Calculated properties

## nickel iron sulfide Ni3FeS4 [I-42m]
DFT-PBEsol results
calculated density: 4.937 g/cm^3
average distance from each atom to its closest neighbor: 2.120 angstrom
a-axis length: 4.934 angstrom
c lattice constant: 9.950 angstrom
mean distance d_avg of the 4 nearest atoms from the Ni site: 2.158 angstrom